Simulation summary

* Na2Be4(B2O5)(BO3)2 (space group No. 1): rVV10 formation enthalpy -2.65 eV/atom
* MnSO4 (space group Cmcm): HSE06 formation enthalpy -1.72 eV/atom [experiment: formation enthalpy = -1065.2 kJ/mol (orthorhombic)]
* NaInSe2 (space group No. 166): HSEsol formation enthalpy -0.94 eV/atom
* perovskite BaZrS3 (space group No. 62): GGA-PBE formation enthalpy -1.86 eV/atom
* ordered chalcopyrite ZnSnP2: optB86b-vdW formation enthalpy -0.19 eV/atom [experiment: formation enthalpy = -86.6 kJ/mol]
* SbF3 (space group No. 40): r2SCAN-L formation enthalpy -2.36 eV/atom [experiment: formation enthalpy = -217.2 kcal/mol (298 K)]
* Rb2Zn3(SeO3)4 (space group No. 14): rVV10 formation enthalpy -1.30 eV/atom
* YbAgGe (space group P-62m): revPBE+D3 formation enthalpy -0.56 eV/atom
* double perovskite Sr2YTaO6: HSE06+D3 formation enthalpy -3.39 eV/atom
* LiN3 (space group No. 12): SCAN formation enthalpy -0.18 eV/atom [experiment: formation enthalpy = 2.6 kcal/mol (298 K)]
* half-Heusler YPtSb: HSE06+D3 formation enthalpy -1.45 eV/atom
* AuCu3-type LaPd3: HSE06 formation enthalpy -0.98 eV/atom